compound & symmetry & system & method & remark & specific surface energy [J/m2] \\
\hline
Co$_{4}$PtNi$_{4}$ intermetallic & I4/mmm, no. 139 & (110) surface plane, film thickness 21.2 Å & r2SCAN+rVV10 & doubtful: it includes the strain energy of another functional's geometry & 3.07 \\
Ag$_{3}$Cu intermetallic & P-6m2, no. 187 & (11-20) surface plane, film thickness 4.2 Å & HSE & doubtful: it includes the strain energy of another functional's geometry & 0.94 \\
strontium molybdate (SrMoO$_{4}$) & P2$_{1}$/c, no. 14 & (001) surface plane, film thickness 7.0 Å & HSE & - & 0.28 \\
MnB & Cmcm & (100) surface, 8.7 Å film & LDA & doubtful: it includes the strain energy of another functional's geometry & 4.38 \\
CsRbLa2O4 & P-6m2 & (11-20) surface, 7.4 Å film & GGA-PBEsol & - & 0.62 \\
Y$_{2}$Pd$_{4}$Sn intermetallic & R-3m, no. 166 & (10-11) surface plane, film thickness 7.7 Å & TM & doubtful: it includes the strain energy of another functional's geometry & 1.53 \\
FePd$_{3}$Cu intermetallic & Cmcm, no. 63 & (100) surface plane, film thickness 5.8 Å & PET-OMat-S (machine-learned potential) & - & 1.64 \\
SrPtGe (strontium platinum germanide) & P2$_{1}$3, no. 198 & (001) surface plane, film thickness 6.6 Å & PET-MAD-S 1.6 (machine-learned potential) & - & 1.02 \\
HfTi3As2P2 & P3m1 & (11-20) surface, 3.6 Å film & optB88-vdW & doubtful: it includes the strain energy of another functional's geometry & 1.36 \\
CaAuBi$_{2}$ intermetallic & I4/mmm, no. 139 & (100) surface plane, film thickness 11.7 Å & N12 & doubtful: it includes the strain energy of another functional's geometry & 0.54 \\
RbClF & I4/mmm & (100) surface, 7.9 Å film & GGA-PBEsol & - & 0.32 \\
zirconium tetrafluoride (ZrF$_{4}$) & P2$_{1}$/c, no. 14 & (001) surface plane, film thickness 11.5 Å & r²SCAN & - & 0.71 \\
TiCo$_{2}$P$_{2}$ (titanium cobalt phosphide) & P-3m1, no. 164 & (11-20) surface plane, film thickness 3.6 Å & PBEsol+SOC & doubtful: it includes the strain energy of another functional's geometry & 2.15 \\
MgZn4S3Te2 & R3m & (11-20) surface, 8.0 Å film & PET-OMAD-S (machine-learned potential) & - & 0.21 \\
Ta$_{2}$W$_{2}$VC$_{5}$ (tantalum tungsten vanadium carbide) & I4/mmm, no. 139 & (110) surface plane, film thickness 6.5 Å & PET-OMAD-S (machine-learned potential) & - & 1.33 \\
HgSn$_{3}$SbAs & P2$_{1}$/m, no. 11 & (010) surface plane, film thickness 4.1 Å & GGA-PBEsol & - & 0.36 \\